Calculated properties

mBEEF gives Rb2In4IClBr4 in Cmmm an electron effective mass of 0.46 m_e. r2SCAN predicts that PbCd3S4 (lead cadmium sulfide) in I-42m has an electron effective mass of 0.62 m_e. BLYP predicts that K3Ta2SbO9 in P-3m1 has an electron effective mass of 0.83 m_e. r²SCAN+D3(BJ) predicts that ScSb3Se2Te4 in R3m has an electron effective mass of 0.16 m_e. PBEsol predicts that Li2TlAsS4 in I-42m has an electron effective mass of 1.44 m_e. HISS+SOC predicts that K2ZnPbO4 in P2/m has an electron effective mass of 0.38 m_e. r²SCAN+D4 gives LaLuCu2O2Se2 in P4mm an electron effective mass of 0.27 m_e. r2SCAN gives LiCdAlS3 (lithium cadmium aluminum sulfide) in Cm an electron effective mass of 0.30 m_e. r²SCAN+D3(BJ) gives Sc3AlO6 in R-3 an electron effective mass of 2.81 m_e. LDA gives Cd2PCl2 in C2/m an electron effective mass of 0.32 m_e. AM05 gives MgCr2SnO6 (magnesium chromium tin oxide) in R3 an electron effective mass of 1.82 m_e. PBEsol predicts that LiNa2AgI4 (lithium sodium silver iodide) in I-42m has an electron effective mass of 0.32 m_e.